Simulation summary

| Compound | Symmetry | Case | Functional | Transition level ε(0/-1) measured from the VBM [eV] | Transition level ε(0/-1) measured down from the CBM [eV] |
|---|---|---|---|---|---|
| triclinic C16H10Cl4O6Zn | P-1, triclinic | H-site vacancy (VH), site 2i at 0.5 0.63 0.51 | r2SCAN+rVV10 with HSE06 band edges | 2.13 | 2.15 |